First-principles data

## hexagonal BN, -1.2% isotropic strain within the (0001) plane
r2SCAN+rVV10 results
strain normal to the (0001) plane: 0.041 %

## Mo3WTe8 [P-6m2]
r2SCAN+rVV10 results
density: 7.300 g/cm³
mean distance to the nearest neighbour: 2.720 Å
lattice constant a: 7.075 Å
lattice constant c: 7.832 Å
mean distance from Mo to its 6 nearest neighbours: 2.720 Å
mean distance from W to its 6 nearest neighbours: 2.721 Å